First-principles data

[PBE] YAu6In (P4/mmm): shear elastic modulus = 15.5 GPa, elastic modulus = 44 GPa